Calculated properties

With rev-vdW-DF2, we obtain for Hf2TaNbWC5 in Cm a mean density of states in a window of roughly ±0.4 eV centred on E_F of 0.310 states/eV per atom and an E_mix (ref. Hf2TaNb2C5 and Hf2TaW2C5, both C2/m) of -3.415 meV/atom.
Experimentally, CrTe (P63/mmc) has an ordered moment of 2.45 μB (NiAs type, for Cr). With GGA-PBE, we obtain for NiAs-type chromium monotelluride a mean density of states in a window of roughly ±0.4 eV centred on E_F of 0.583 states/eV per atom, a spin polarization near the Fermi level of 48.03 % and a maximum local spin moment of 3.361 μB.
With LAK, we obtain for AgPtAu in C2/c a mean density of states in a window of roughly ±0.4 eV centred on E_F of 0.387 states/eV per atom.
With DFT-LDA, we obtain for TaMo3S8 in Pmm2 a mean density of states in a window of roughly ±0.4 eV centred on E_F of 0.226 states/eV per atom.
Calculations on LiAg2 in P2/m with DFT-LDA yield a mean density of states in a window of roughly ±0.4 eV centred on E_F of 0.266 states/eV per atom.
With GFN1-xTB (tight binding), we obtain for the Mo_Nb^{0} defect in NbMoS2Se2 in P-6m2 (supercell of 24 atoms) (remark: doubtful: it relaxed to a cell whose proportions differ from the given one's by over 8%) a mean density of states in a window of roughly ±0.4 eV centred on E_F of 0.617 states/eV per atom.
Calculations on the Hf_Zr defect in ordered Zr0.25Ti0.75N in Pm-3m (sublattice concentration 1/4) with vdW-DF-cx yield a mean density of states in a window of roughly ±0.4 eV centred on E_F of 0.420 states/eV per atom.
Calculations on the Ge_As defect in NiAsSe in P2_13 (sublattice concentration 1/8) with GGA-PBE yield a mean density of states in a window of roughly ±0.4 eV centred on E_F of 0.487 states/eV per atom.